Calculated properties

According to HSE, tetragonal HfTiZnGa [I$\bar{4}$m2] has a density of states within about 0.2 eV of the Fermi energy of 0.583 states/eV per atom and an avg. Fermi velocity v$_{F}$ of 3.943 10⁵ m/s.